Calculated properties

CdC6O4Cl2·3H2O [C2/c] by r2SCAN+SOC (remark: The undoped crystal's own electrons and holes change the coefficient by 10 μV/K or more up to 10¹⁸ per cm³ at 900 K, and the second set's often at heavier doping and lower temperature too. Those values hang on the gap, and on giving electrons and holes the same relaxation time. r2SCAN usually makes a gap too narrow. HSE06 gives these bands a gap of 2.11 eV; The holes are so heavy that they may hop rather than move in bands, which the calculation assumes) -> undoped Seebeck coefficient (third, 600 K) 1039 μV/K
Ba4Si2Te5Se3 [P1] by HSE06+SOC -> undoped Seebeck coefficient (best conducting, 900 K) 436 μV/K, undoped Seebeck coefficient (second, 900 K) -890 μV/K, undoped Seebeck coefficient (third, 900 K) 624 μV/K
FePt5Sb [P4/mmm] by r2SCAN+SOC -> orbital moments (spins along c, Fe) 0.072 μB, orbital moments (spins along a, Fe) 0.064 μB
Ru5WV6 [Cmmm, #65] by r2SCAN+SOC -> magnetic anisotropy constant 0.062 MJ/m³, magnetic anisotropy energy 0.010 meV per magnetic atom
Pt2RhFe2 [C2/m, #12] by r2SCAN+SOC -> magnetic anisotropy constant 0.11 MJ/m³, magnetic anisotropy energy 0.024 meV per magnetic atom
CrCo [Pm-3m] by r2SCAN -> nearest neighbours (Cr–Co) 2.46 Å
VK3F6 [C2/m, #12] by r2SCAN+SOC -> magnetic anisotropy constant 0.0044 MJ/m³, magnetic anisotropy energy 0.0046 meV per magnetic atom
Na3YC3O9 [Ama2, #40], at 300 kelvin by r2SCAN -> lattice thermal conductivity (a) 1.5 W/(m K), lattice thermal conductivity (b) 1.3 W/(m K), lattice thermal conductivity (c) 1.3 W/(m K)